Computed values

[HSE06] self-trapped-hole peroxide state (q = +2) in low-density amorphous InGaZnO₄ (ρ = 4.75 g/cm³), localized within a few Å of an O site at the valence band maximum, originally coordinated by one Zn (1.87 Å) and two In (2.08, 2.10 Å) (remark: a learned potential made the glass; not checked against measurements, and a related check on crystals missed; one site in one model): (2+/0) thermodynamic transition level below the conduction band edge = 1.86 eV, (2+/0) thermodynamic transition level above the valence band edge = 0.83 eV